Calculated properties

PBEsol ΔSCF on HSE06 geometries gives a Ga atom (bonded to 3 N at 1.96 to 2.00 Å; 1.9 Å from the defect's centre; 0.9 Å into the Al0.25Ga0.75N from the interface at the N face (000-1) of GaN) at an N vacancy (charge 0; spin moment 1 μB; 1.6 Å into the Al0.25Ga0.75N from the interface at the N face (000-1) of GaN) in a stack of pseudomorphic Al0.25Ga0.75N on GaN(0001) (remark: atoms' shifts narrowly missed their lab check; one small model of the interface; the alloy is an ordered stand-in; includes this model's interface dipole) a Ga 2p core-level shift in the initial-state approximation, relative to the average for atoms inside the GaN in the absence of the defect of 0.30 eV and a final-state contribution to the Ga 2p binding-energy shift relative to the mean line inside defect-free GaN of -0.56 eV.